First-principles data

Q: What does rev-vdW-DF2 give for subsurface interstitial H under the ferromagnetic Ni(100) surface (energetically most favourable site 2.15–4.3 Å into the slab, at 1.8 H atoms per square nanometre)?
A: The dissociative absorption energy of gaseous H2 per H atom (negative for exothermic uptake) is 0.10 eV.

Q: What does PBEsol on r²SCAN geometries give for dissolved Li in ZrC (space group Fm-3m) (rich limits set by the pure elements or spontaneous vacancies, ignoring other compounds) (remark: not checked against measurements)?
A: The equilibrium activation energy for diffusion by the interstitial mechanism, relative to its most stable site (Zr-rich limit) is 1.46 eV and the equilibrium activation energy for diffusion by the interstitial mechanism, relative to its most stable site (C-rich limit) is 1.46 eV.

Q: What does r²SCAN give for Ag at the Σ3 (112)[1-10] symmetric tilt grain boundary in bcc W (substituting on the most compressed W site, one solute atom per 0.74 nm²) (remark: this method missed its lab check)?
A: The solute segregation energy, referenced to a substitutional site in bulk W (negative values favour segregation) is -0.01 eV.

Task: estimate the r²SCAN on HSE06 geometries result for Tc on Zn's site in wurtzite ZnO (space group P63mc) (charge +1, spin 2, about Cs symmetry, nucleus: O with 3 Zn at 1.95 to 1.98 Å and 1 Tc at 2.19 Å, 2.19 Å from the atom with the most spin) (remark: in a test radical the isotropic part was over 25% off the all-electron value).
Answer: isotropic part of the ¹⁷O hyperfine tensor -25.9 MHz and anisotropic ¹⁷O hyperfine coupling constant b (A∥ = a + 2b) -2.24 MHz

Task: estimate the RPBE result for an ordered alloy with Pd on 1 of 16 Ru sites in Ru (space group P63/mmc) (neutral Ru15Pd cell of symmetry P-6m2, in tension along [0001], other stresses relaxed) (remark: not checked against measurements; earlier instabilities weren't tested; the pure host has one before its peak).
Answer: ideal tensile strength (ITS, first local maximum in true stress) 32.0 GPa, engineering strain at the peak of the tensile stress–strain curve 12.5 % and relative change in theoretical tensile strength σth vs. the pure host -19.8 %

Q: What does PBE0-D3(BJ)/SMD//B3LYP-D4 give for water attack on cluster-modeled SiGe (Ge(SiH3)(OH)2-SiH3) with Ge-Si bond rupture in aqueous solution (6 additional explicit water molecules, pure water, direct pathway without an adduct) (remark: this method missed its lab check; the change with temperature is unreliable; ωB97M-V's barriers for Ge and SiGe are far above those from measured etch rates)?
A: The decadic logarithm of the Eyring–Polanyi rate per bond in s⁻¹ at 80 °C in neat water is -9.8 and the decadic logarithm of the Eyring–Polanyi rate per bond in s⁻¹ at 160 °C in neat water is -7.5.

Task: estimate the r²SCAN+rVV10 result for the etch step *AsH + HCl(g) → Cl (on 1 Ga) + *AsH-H (HCl splitting its H-Cl bond; once the site has reacted with 1 HCl) on bare (110) surface of GaAs (A_cell = 1.35 nm²) (remark: its k-points omit Γ, so the gap may be too wide).
Answer: vacuum-referenced highest occupied eigenvalue of the slab prior to the step -5.76 eV and vacuum-referenced lowest unoccupied eigenvalue of the slab prior to the step -4.06 eV

Task: estimate the PBEsol result for O diffusion along the coincidence interface of Rh(111) with TiN(001) (16:11 coincidence cell, rotation angle 4.3°, TiN strained by 2.4% and -0.8%) (remark: the same calculation in r2SCAN missed its lab check; an idealized interface).
Answer: relative energy of substitutional O, referenced to the most stable O state there 0.00 eV and ΔE(O_i) relative to the most stable O state there 0.09 eV

Task: estimate the HSE06 result for Cl_O-V_O in monoclinic ZrO2 (space group P2_1/c) (charge +2, spin 1/2, on the O site with 3 Zr at a mean 2.09 Å and the O site with 3 Zr at a mean 2.09 Å, about C1 symmetry, nucleus: Zr with 6 O at 2.03 to 2.29 Å and 1 Cl at 2.55 Å, 6.07 Å from the atom with the most spin) (remark: not checked against measurements).
Answer: quadrupolar coupling constant of ⁹¹Zr -38.3 MHz and nuclear quadrupole coupling asymmetry η 0.45

Task: estimate the RPBE//r²SCAN+rVV10 result for the etch step (*NH)2(*O)Si(OH) + HF(g) + H2O(g) → (*NH)2(*O)SiF + H2O(g) + H2O(g) (HF replacing OH, with H2O as the proton's relay) on amorphous Si2N2O with 1.7 NH2, 3.4 OH and 3.4 NH per nm² (at the Si that starts bonded to O at 1.62, O at 1.66, N at 1.70 and N at 1.73 Å, whose 1.62 Å bond breaks, 1.18 nm² cell) (remark: r2SCAN+rVV10 missed its lab check on barriers; a higher saddle may lie on the way; its edge-sharing tetrahedra may be unusually reactive; one patch of a glass that a learned potential made; one site of one small amorphous model; the saddle may be that of another motion; the surface is metastable, as it has a lower form).
Answer: energy barrier from the adsorbed reactants to the transition state 1.34 eV, ΔETS vs. isolated reactants 0.49 eV, Ea,rev (from adsorbed products) 0.87 eV and overall activation energy (maximum energy rise from any state to any later state, desorption included) 1.34 eV

Task: estimate the HSE06 on r²SCAN geometries result for an O atom (bonded to 1 In, 1 Ga and 1 Zn; 2.93 Å from the defect) at an O vacancy holding two H (charge 0; as two H on metals; the missing O was bonded to 2 In and 2 Zn; nearest metals In at 2.2 Å, In at 2.2 Å, Zn at 2.4 Å, Zn at 3.1 Å and Zn at 3.1 Å) in amorphous In-Ga-Zn-O (In:Ga:Zn = 2:1:3) (remark: such values missed their lab check; a learned potential made the glass).
Answer: ¹⁷O QCC (C_Q) 5.19 MHz

Task: estimate the PBEsol result for the band of the Si-O stretch of OH bonded to Si (3 modes per cell) at the reacting site before the step O-H* + HfCl4 → O-HfCl3* + HCl on (OH + H)/Si(100)-(2×1) with one pair on every dimer and all pairs oriented alike along the row (1.2 nm² per periodic cell) (remark: not checked against measurements).
Answer: IR intensity per cell with the field normal to the surface 190 km/mol

Q: What does r²SCAN on HSE06 geometries give for F_O-V_Zr in ZrSiO4 (space group I4_1/amd) (defect charge 0, electron spin 1/2, point symmetry ~C1) (remark: this charge is never the stable one)?
A: The spin population summed over all F atoms is 0.00 electrons, the spin population summed over all O atoms is 1.02 electrons, the spin population summed over all Si atoms is -0.01 electrons and the spin population summed over all Zr atoms is -0.01 electrons.

Q: What does r²SCAN give for an H atom (of a hydroxyl; nearest O at 0.964 and 2.33 Å; its O has Ga at 1.87 Å (which has 5 O), Ga at 1.98 Å (5 O)) at interstitial H (charge +1; as a hydroxyl; nearest metals Ga at 2.5 Å, Ga at 2.5 Å, Ga at 2.8 Å, Ga at 2.8 Å and In at 3.0 Å) in amorphous In-Ga-Zn-O (In:Ga:Zn = 1:4:1) (remark: such values missed their lab check, which had only other elements; a learned potential made the glass)?
A: The ²H quadrupolar coupling constant (C_Q) is 0.303 MHz and the asymmetry parameter of the nuclear quadrupole interaction is 0.04.

Q: What does r²SCAN give for O on N's site with added H near the interface of Al2O3 on GaN(0001) (d = 4.1 Å into GaN, interface 1: Ga-polar GaN(0001)/Al2O3) (remark: one site in one model; the passivant doesn't stay bonded at the defect; its depth differs with its charge; the same calculation in HSE06 missed its lab check)?
A: The thermodynamic charge transition level ε(+2/0) referenced to the GaN valence band maximum is 1.90 eV.

Task: estimate the r²SCAN result for layered hexagonal (held flat) GaN with Sr on 8.33% of the cation sites and Si on 8.33% of the cation sites (stress-free, one quasi-random Ga40Sr4Si4N48 cell) (remark: not checked against measurements).
Answer: a-axis lattice parameter 3.386 Å and cell parameter c 4.686 Å

Q: What does r²SCAN give for an Ar_i center in nickel silicide Ni2Si (space group Pnma) (another low site, Ar takes a site of Si and pushes that atom out, Ar next to 10 Ni and 1 Si, host Si/Ni displaced off the lattice sites, 0.21 Å from the nearest ideal Si site)?
A: The nearest Ar–Ni separation is 2.29 Å, the nearest Ar–Si separation is 2.90 Å and the off-centre distance of Ar from the nearest Ni vacancy site is 3.5 Å.

Q: What does RPBE on rescaled r²SCAN geometries give for a free-standing 2.23 nm thick (0001) film of Re (space group P63/mmc) (10 atomic layers, 300 K, current along [1-100]) (remark: not checked against measurements)?
A: The conductance per unit width in the ballistic limit is 30.3 G₀/nm, the ballistic conductance per unit cross-sectional area is 1.04 ×10¹⁵ S/m², the ballistic conductance per unit area relative to bulk is 0.947 and the σ/σ_bulk (same constant τ) is 0.932.

Task: estimate the HSE06 result for K adatom on a freestanding GaSe monolayer (remark: a shallow level, mostly set by the cell's size; depends on the cell's size; such values missed their lab check).
Answer: (+1/0) charge transition level above the VBM 2.46 eV, (+1/0) charge transition level below the CBM 0.39 eV and vacuum-aligned ε(+1/0) -3.85 eV

Task: estimate the detailed balance with unit sticking on rev-vdW-DF2 result for Ru(acac)2(CO)2 adsorbed on Al-terminated RuAl(100) (acac: acetylacetonate) (remark: this method missed its lab check on binding energies).
Answer: log10 k_des (s⁻¹) at 200 °C -27.6, log10 k_des (s⁻¹) at 300 °C -19.2 and log10 k_des (s⁻¹) at 400 °C -13.3

Task: estimate the harmonic transition-state theory on optB88-vdW//rev-vdW-DF2 result for the dissociation of Rh(acac)3* into Rh(acac)2* and acac* on Rh(211) with 5.6 preadsorbed O atoms per nm² (1.78 nm² cell, acac: acetylacetonate) (remark: the same calculation in rev-vdW-DF2 missed its lab check on clean surfaces' barriers; any barrier to entering the layer is left out; DFT didn't follow the whole path; may be too fast, as any rise to the separated fragments isn't counted).
Answer: log10 of the reactive sticking coefficient at 300 °C, neglecting site blocking by the layer -0.1

Q: What does LAK on r²SCAN geometries give for an O atom (bonded to 2 Ga and 1 Zn; to 1 In, 2 Ga and 1 Zn without the defect; 3.04 Å from the defect) at interstitial H (charge -1; as a hydroxyl; nearest metals Ga at 2.4 Å, In at 2.8 Å, In at 3.0 Å, In at 3.2 Å and Ga at 3.2 Å) in amorphous In-Ga-Zn-O (In:Ga:Zn = 3:2:1) (remark: such values missed their lab check; a learned potential made the glass; it may ionize in a larger cell; metals trap two of the electrons, and in HSE06 such forms are almost never as stable as charge +1; includes a lasting rearrangement of the glass)?
A: The ¹⁷O QCC (C_Q) is -3.57 MHz.

Q: What does r²SCAN+rVV10 give for a bilayer of GaSe-type GaInS2 (S-Ga-In-S from the bottom) on HfSe2 sliding from AbC AbbA to AbC BccB stacking (stacking sequence read from the bottom up, capital letters denote anions, lattice-matched by strain) (remark: not checked against measurements)?
A: The cell parameter a is 3.728 Å, the HfSe2 layer biaxial strain is -0.54 %, the biaxial strain of the GaSe-type GaInS2 (S-Ga-In-S from the bottom) layer is 0.51 %, the magnitude of the electrostatic potential step across a lone GaSe-type GaInS2 layer on this lattice is 0.381 V, the change in the electrostatic potential rise from the vacuum below to the vacuum above is -33.4 mV and the switchable P_2D (half the absolute change in vertical dipole per area) is 0.148 pC/m.

Q: What does PBEsol ΔSCF on r²SCAN+rVV10 geometries give for a surface Pd atom (bonded to 9 Pd, and to N of the adsorbate; 0.1 Å above the adsorbate-free surface's top heavy atom; one of 2 alike) beside the adsorbed product of the step NH3 → NH2* + H* (NH3 dissociates at a bond to H) on bare (111)-oriented palladium surface (adsorbate coverage of 0.95 per nm²) (remark: the product may have lower forms)?
A: The BE(Pd 3d5/2) relative to the Fermi edge with single-line experimental calibration is 335.45 eV and the ΔBE(Pd 3d5/2) vs. the substrate peak is 0.37 eV.

Task: estimate the HISS result for an O vacancy with added N near the interface of amorphous SiO2 on amorphous InGaZnO4 (model 2) (0.5 Å into the amorphous InGaZnO4 from interface 2) (remark: one site in one model; a metastable level in HSE06; includes a wider rearrangement of the stack; the same calculation in HSE06 missed its lab check).
Answer: ε(+4/+3) − E_VBM, a-InGaZnO4 2.05 eV

Q: What does HSE06 on r²SCAN geometries give for an O atom (bonded to 4 Zn; 2.52 Å from the defect) at an O vacancy (charge 0; the missing O was bonded to 1 Ga and 2 Zn; nearest metals Zn at 1.3 Å, Ga at 1.6 Å, Ga at 2.8 Å, Zn at 2.9 Å and Zn at 3.4 Å) in amorphous In-Ga-Zn-O (In:Ga:Zn = 1:3:6) (remark: such values missed their lab check; a learned potential made the glass)?
A: The ¹⁷O QCC (C_Q) is 2.35 MHz.

Q: What does detailed balance with unit sticking on RPBE//rev-vdW-DF2 give for NiCp(NO) adsorbed on Al-terminated NiAl(100) (remark: the same calculation in rev-vdW-DF2 missed its lab check on binding energies; an adsorbate's ring lies on the surface, and has nearly left its metal)?
A: The log10 k_des (s⁻¹) at 200 °C is -4.7, the log10 k_des (s⁻¹) at 300 °C is -0.7 and the log10 k_des (s⁻¹) at 400 °C is 2.0.

Q: What does HSE06 give for interstitial carbon near the 4H-SiC(11-20)/SiO2 interface (2.5 Å deep in a-SiO2 from interface 2, coordination 2 O + 1 Si (q = +2), 2 O + 1 Si (q = -2)) (remark: one site in one model; includes a wider rearrangement of the stack; the defect moves or rebonds away from this site; this method missed its lab check; includes rebonding)?
A: The optical charge-transition level from charge +1 to 0, relative to the 4H-SiC VBM is 1.91 eV, the relaxation energy after the vertical transition from charge +1 to 0 is 1.01 eV and the offset ΔQ of the potential energy minima in the configuration coordinate diagram, +1/0 is 14.8 amu^½ Å.

Q: What does DD-PBE0 on HSE06 geometries give for Al_La-Ge_La in hexagonal La2O3 (space group P-3m1) (charge 0, spin 1/2, about C1 symmetry, nucleus: Al with 4 O at 1.77 to 1.86 Å, part of the defect, 3.21 Å from the atom with the most spin) (remark: this charge is never the stable one; the isotropic part lacks core polarization)?
A: The ²⁷Al Fermi contact coupling A_iso is 8.13 MHz and the axial part b of the aluminum-27 hyperfine interaction (A∥ = A_iso + 2b) is 1.52 MHz.

Task: estimate the r²SCAN + one-dimensional multiphonon theory with HSE06 coupling result for Be_Ga-V_Ga in wurtzite GaN (net magnetization 3 μB (q = -1), 2 μB (q = -2), metastable geometry for q = -2) (remark: the spin is unsure; from an extrapolated curve; such values missed their lab check badly, and real capture can be far faster).
Answer: electron trapping cross-section at 300 K, direct multiphonon mechanism, trap charge -1 before capture 5.9e-24 cm²

Task: estimate the LAK on r²SCAN geometries result for a Ga atom (bonded to 4 O at 1.83 to 1.88 Å) (the higher in coupling of 2 such) in amorphous indium-gallium oxide (1:5 In:Ga) (non-defective cell, melt-quench realization 6) (remark: such values missed their lab check; a learned potential made the glass).
Answer: gallium-71 quadrupolar coupling C_Q 17.4 MHz

Task: estimate the HSE06 result for a Si vacancy plus 2 H atoms near the interface of Si4O5N2 on an Si(001) substrate (at a depth of 3.4 Å in the Si from interface 1) (remark: one site in one model).
Answer: integrated spin density in charge state -1 1 Bohr magnetons and highest Hirshfeld atomic spin density, on Si, q = -1 0.29 Bohr magnetons